Simulation summary

free-standing monolayer h-BN with one H-functionalized pore (six-atom ring vacancy, one H at each of the 6 rim sites) and a single N<sub>2</sub> molecule on the sheet, at the transition state for passing through; HSE06-D3(BJ) on r2SCAN+rVV10 geometries; calculated gap between the filled and empty levels at Γ (in a periodic sheet of 72 atoms): 4.66 eV
single Ar atom on freestanding pristine 1L h-BN, at the transition state for passing through; HSE06-D3(BJ) on r2SCAN+rVV10 geometries (remark: bonds of the sheet break open); calculated gap between the filled and empty levels at Γ (in a periodic sheet of 72 atoms): 3.68 eV
one C atom on free-standing monolayer 1H-WS2 with one S vacancy in the upper face, where it lands from below; HSE06-D3(BJ) on r2SCAN+rVV10 geometries (remark: bonds of the sheet break open); calculated gap between the filled and empty levels at Γ (in a periodic sheet of 80 atoms): 1.97 eV
one Ar atom on free-standing monolayer 1H-WS2 with two S vacancies, one in each face and as close as they can be, in its physisorption well; HSE06-D3(BJ) on r2SCAN+rVV10 geometries; calculated gap between the filled and empty levels at Γ (in a periodic sheet of 79 atoms): 1.82 eV
one H2 molecule on free-standing monolayer 1H-WSe2 with two Se vacancies, one in each face and as close as they can be, at the transition state for passing through; HSE06-D3(BJ) on r2SCAN+rVV10 geometries (remark: the gas bonds to the opening on its way, and may stay there; the molecule splits and forms again on the way; the molecule can also react with the sheet); calculated gap between the filled and empty levels at Γ (in a periodic sheet of 79 atoms): 1.17 eV
one Ne atom on free-standing monolayer h-BN with a six-atom hole (one ring) whose 6 rim atoms each carry one H, at the transition state for passing through; HSE06-D3(BJ) on r2SCAN+rVV10 geometries; calculated gap between the filled and empty levels at Γ (in a periodic sheet of 72 atoms): 5.70 eV
single O<sub>2</sub> molecule on a pristine freestanding hexagonal SiO<sub>2</sub> bilayer, in its well within the opening; r2SCAN+rVV10; calculated gap between the filled and empty levels at Γ (in a periodic sheet of 84 atoms): 2.65 eV
one He atom on free-standing monolayer h-BN with a triangular nine-atom hole (six B and three N) whose 9 rim atoms each carry one H, in its physisorption well; HSE06-D3(BJ) on r2SCAN+rVV10 geometries; calculated gap between the filled and empty levels at Γ (in a periodic sheet of 96 atoms): 5.25 eV
isolated S atom on a suspended pristine bilayer of hexagonal SiO<sub>2</sub>, where it lands; r2SCAN+rVV10; calculated gap between the filled and empty levels at Γ (in a periodic sheet of 84 atoms): 1.30 eV
one He atom on free-standing monolayer 1H-MoS2 with one Mo vacancy, in its well within the opening; HSE06-D3(BJ) on r2SCAN+rVV10 geometries; calculated gap between the filled and empty levels at Γ (in a periodic sheet of 80 atoms): 0.97 eV
one H2 molecule on free-standing monolayer 1H-WS2 with two S vacancies, one in each face and as close as they can be, dissociated and chemisorbed; r2SCAN+rVV10 (remark: one such state, which may not be the lowest); calculated gap between the filled and empty levels at Γ (in a periodic sheet of 79 atoms): 0.71 eV
one Ne atom on free-standing monolayer 1H-MoS2 with one Mo vacancy, at the transition state for passing through; HSE06-D3(BJ) on r2SCAN+rVV10 geometries; calculated gap between the filled and empty levels at Γ (in a periodic sheet of 80 atoms): 0.85 eV
one Kr atom on free-standing monolayer h-BN with a triangular nine-atom hole (six B and three N) whose 9 rim atoms each carry one H, at the transition state for passing through; HSE06-D3(BJ) on r2SCAN+rVV10 geometries; calculated gap between the filled and empty levels at Γ (in a periodic sheet of 96 atoms): 5.42 eV
single He atom on a pristine freestanding 1H-WS<sub>2</sub> monolayer, in its physisorption well; HSE06-D3(BJ) on r2SCAN+rVV10 geometries; calculated gap between the filled and empty levels at Γ (in a periodic sheet of 81 atoms): 2.32 eV
free-standing monolayer 1H-MoS2 with two neighbouring S vacancies in the upper face, in a periodic sheet of 79 atoms; HSE06-D3(BJ) on r2SCAN+rVV10 geometries; calculated gap between the filled and empty levels at Γ: 1.47 eV
single P atom on a freestanding h-BN monolayer with one N vacancy, the relaxed defect's two sides differ, and one is called the upper, where it lands from above; HSE06-D3(BJ) on r2SCAN+rVV10 geometries; calculated gap between the filled and empty levels at Γ (in a periodic sheet of 71 atoms): 5.34 eV
single F atom on freestanding pristine 1L h-BN, at the transition state for passing through; r2SCAN+rVV10 (remark: bonds of the sheet break open); calculated gap between the filled and empty levels at Γ (in a periodic sheet of 72 atoms): 3.34 eV
one O atom on free-standing monolayer 1H-MoS2 with O in place of one S of the upper face, where it lands from below; HSE06-D3(BJ) on r2SCAN+rVV10 geometries; calculated gap between the filled and empty levels at Γ (in a periodic sheet of 81 atoms): 2.13 eV
one Xe atom on free-standing monolayer h-BN with a four-atom hole (one N and its three neighbours) whose 6 rim atoms are replaced by O, at the transition state for passing through; HSE06-D3(BJ) on r2SCAN+rVV10 geometries; calculated gap between the filled and empty levels at Γ (in a periodic sheet of 68 atoms): 5.14 eV
one Ar atom on free-standing pristine monolayer InSe, in its physisorption well; HSE06-D3(BJ) on r2SCAN+rVV10 geometries; calculated gap between the filled and empty levels at Γ (in a periodic sheet of 64 atoms): 2.51 eV
one He atom on free-standing pristine monolayer 1T-PtSe2, at the transition state for passing through; HSE06-D3(BJ) on r2SCAN+rVV10 geometries (remark: bonds of the sheet break open); calculated gap between the filled and empty levels at Γ (in a periodic sheet of 48 atoms): 1.00 eV
one F atom on free-standing monolayer 1H-MoS2 with O in place of one S of the upper face, where it lands from above; r2SCAN+rVV10; calculated gap between the filled and empty levels at Γ (in a periodic sheet of 81 atoms): 0.81 eV
isolated He atom on a suspended pristine bilayer of hexagonal SiO<sub>2</sub>, in its well within the opening; HSE06-D3(BJ) on r2SCAN+rVV10 geometries; calculated gap between the filled and empty levels at Γ (in a periodic sheet of 84 atoms): 7.40 eV
one Ar atom on free-standing monolayer 1H-MoS2 with one Mo vacancy, in its physisorption well; r2SCAN+rVV10; calculated gap between the filled and empty levels at Γ (in a periodic sheet of 80 atoms): 0.49 eV